Simulation summary

Formula, System, Theory, Remark, Length of the shortest germanium–germanium bond [Å], Length of the longest germanium–germanium bond [Å], Length of the Ge-Ru bond to the adsorbed species [Å]
adsorbate-free Ge(100) with buckled Ge-Ge dimers in a p(2×2) arrangement, "surface Ge atom (bonded to 3 Ge, and to Ru of the adsorbate; 0.3 Å below the adsorbate-free surface's top heavy atom) beside intact adsorbed RuCp2, adsorbate coverage of 0.78 per nm²", r²SCAN+rVV10, "partly dissociated, with a bond stretched by over 18%", 2.44, 2.47, 2.51